Computed values

Calculations on interstitial F at the Σ7 (321)[-111] symmetric tilt grain boundary in CsCl-type NiAl (1.09 solutes per nm² of boundary) with r2SCAN yield a minimum F-Al distance of 1.83 angstrom, a minimum F-Ni distance of 2.20 angstrom, a Q_Bader of solute F of -1.01 e and a GB expansion along the plane normal, referenced to the clean GB of 0.12 angstrom.